Calculated properties

Crystal  Space group  System  Theory  Formation energy [eV/atom]  measured
Er₃Ni₂Al₂Si₂  Amm2, #38  -  GGA-PBEsol  -0.8  -
Ga₂HfTe₄  P-3m1, #164  -  r²SCAN  -0.7  -
Ag₂GeTe₃  Imm2, #44  -  r2SCAN+rVV10  0.0  -
Mo₃Sb₇  Im-3m, #229  -  r2SCAN+D4  0.0  -
LaYGe3  C2221  -  r²SCAN  -0.8  -
MgBe₄CdAs₄  R3m, #160  -  HSE  -0.2  -
BaCrSe3  P21  -  r2SCAN+rVV10  -1.4  -
Ca₂Mn₂PdAs₃  P6₃/mmc, #194  -  r²SCAN  -1.0  -
NaMg₂AlS₄  I-42m, #121  -  r²SCAN  -1.5  -
Y₂Th₆C  I4/mmm, #139  -  r2SCAN+rVV10  0.0  -
AlThNbO6  Cm  -  HSE  -3.3  -
CsK₂P  Fm-3m, #225  -  r2SCAN+rVV10  -0.4  -
CsFeBr₄  I4₁/a, #88  -  r2SCAN+rVV10  -1.2  -
BeTi₂O₄  Fd-3m, #227  -  GGA-PBE  -2.8  -
LiTaWO6  P-421m  -  HSE  -2.5  -
PrThSbS  P6₃mc, #186  -  r2SCAN+rVV10  -1.7  -
BeB₅Se  C2/m, #12  -  r2SCAN+rVV10  0.0  -
HgHfF6  P42/m  -  HSE  -3.0  -
CsAgNiF6  F222  -  r2SCAN+U  -1.9  -
Mn4Fe5Co  P4mm  -  r²SCAN  0.0  -
alpha-NaVO₃  -  -  r²SCAN  -2.5  formation enthalpy = -1145.8 kJ/mol, or -2.3751 eV/atom (298 K)
MnF₂  P4₂/nmc, #137  -  r2SCAN+U  -2.9  MnF2 (P42/mnm): formation enthalpy = -189 kcal/mol (298 K)
Li₂TiO₃  C2/c, #15  -  r²SCAN  -2.9  Li2TiO3 (A): formation enthalpy = -1670.7 kJ/mol, or -2.8859 eV/atom (298 K)
MgCoSi  Imma, #74  -  r²SCAN  -0.2  -
NaLi(N3)2  C2/m  no spin  r²SCAN  -0.1  -
Rb₃MgH₅  I4/mcm, #140  -  GGA-PBE  -0.2  -
Tl₂PdF₆  P-3m1, #164  -  r²SCAN  -1.8  -
Lu(OH)Br2  P-1  -  r2SCAN+D4  -2.1  -
TiVCrAl  F-43m  -  r2SCAN+rVV10  -0.3  -
Ag2MgFe2S5  Cm  -  r²SCAN  -0.6  -
Pb₃Hf₂O₇  I4/mmm, #139  -  HSE06+D3  -2.3  -
LaCu₃Ga₄O₁₂  C2/m, #12  -  r²SCAN  -1.7  -